Computed values

Calculations on YSn<sub>3</sub> (Pm-3m, #221) (at the lattice parameters of USn<sub>3</sub>) with PBEsol+U yield a DOS near E<sub>F</sub> (about ±0.2 eV) of 0.530 states/eV per atom and a Fermi-surface average of v<sub>F</sub> of 7.462 10⁵ m/s.
With vdW-DF3-opt2, we obtain for BaYCu2Ga2 (P-3m1) (+2.4% uniaxial strain along [1-100]) a DOS near E<sub>F</sub> (about ±0.2 eV) of 0.701 states/eV per atom.
With HSE, we obtain for Sc<sub>3</sub>InO (Pm-3m, #221) (uniaxial strain ε = +0.5% along [111]) a DOS near E<sub>F</sub> (about ±0.2 eV) of 0.501 states/eV per atom.
With HSE12s, we obtain for MgIr<sub>2</sub>Ga<sub>2</sub> (P4/mbm, #127) (pressurized to 6 GPa) a DOS near E<sub>F</sub> (about ±0.2 eV) of 0.197 states/eV per atom.
With r²SCAN, we obtain for CrCoPd<sub>6</sub> (P4/mmm, #123) (remark: not the ground state) a DOS near E<sub>F</sub> (about ±0.2 eV) of 1.326 states/eV per atom, a spin polarisation near the Fermi level of 2.86 % and a largest on-site spin moment of 3.361 Bohr magnetons.
With GGA-PBEsol, we obtain for In<sub>2</sub>CuAu<sub>3</sub>Sn<sub>3</sub> (P3m1, #156) (remark: doubtful) a DOS near E<sub>F</sub> (about ±0.2 eV) of 0.299 states/eV per atom.
Calculations on NiCuAl4 (P3m1) (-1% biaxial strain in the (10-10) plane) with optB88-vdW yield a DOS near E<sub>F</sub> (about ±0.2 eV) of 0.338 states/eV per atom.
With PBEsol+SOC, we obtain for RuGaH<sub>6</sub> (R-3, #148) a DOS near E<sub>F</sub> (about ±0.2 eV) of 0.586 states/eV per atom, a largest on-site spin moment of 0.819 Bohr magnetons and a maximum on-site orbital magnetic moment (absolute value) of 0.204 Bohr magnetons.
Calculations on WHfS<sub>4</sub> (Cmm2, #35) with rev-vdW-DF2 yield a DOS near E<sub>F</sub> (about ±0.2 eV) of 0.576 states/eV per atom.
With PBEsol+SOC, we obtain for BaLuFe2O5 (P4/mmm) (remark: doubtful: the k-mesh, or the interpolation on it, may be too coarse) a DOS near E<sub>F</sub> (about ±0.2 eV) of 0.388 states/eV per atom.
With LDA, we obtain for Pt<sub>2</sub>Ni<sub>2</sub>CuRu<sub>3</sub> (I4mm, #107) a DOS near E<sub>F</sub> (about ±0.2 eV) of 1.488 states/eV per atom.
With HSE, we obtain for SrCaMg4Cu4 (P-1) a DOS near E<sub>F</sub> (about ±0.2 eV) of 0.413 states/eV per atom.